Formula; System; Method; Remark; Lower limit of log10 of the uptake rate on W(110) over that on SiO2 (250 °C); Lower limit of log10 of the uptake rate on W(110) over that on SiO2 (350 °C); Upper limit of log10 of the uptake rate on W(110) over that on SiO2 (250 °C); Upper limit of log10 of the uptake rate on W(110) over that on SiO2 (350 °C)
clean (110) surface of tungsten in comparison with amorphous SiO₂ bearing 4.1 OH per square nanometer; "initial uptake of isopropoxodimethylaluminium after the inhibitor aniline (100 Pa; a full layer wherever it stays), p_precursor = 10 Pa"; transition-state theory on r²SCAN+rVV10 (no better than guessing on published processes); "this method missed its lab check on sticking probabilities; first steps on ideal surfaces, not a film's selectivity; one patch of a glass that a learned potential made; the limits are for a further step that takes 1 s or no time; the reference surface relaxed to a lower form; the slab has a lower form; this approach missed its lab check on selectivity; uptake on SiO2 may be too high; uptake on W(110) is rough"; -1.8; -4.7; 0.0; 0.0